Computed values

monoclinic HfO2 (P21/c), C on O's site next to Nb on Hf's site, charge +2, spin 1/2, on the O site with 3 Hf at a mean 2.08 Å, about C1 symmetry, nucleus: Nb with 6 O at 1.99 to 2.19 Å and 1 C at 2.02 Å, part of the defect, 2.02 Å from the atom with the most spin by r²SCAN on HSE06 geometries (remark: transition-metal guests' couplings missed their lab check; much of the isotropic part may be the PAW potential's error; the PAW potential put a test molecule's isotropic part far off; the orbital term is left out, and may be large; in a test radical the isotropic part was over 25% off the all-electron value) → isotropic hyperfine parameter a(⁹³Nb) 6.19 MHz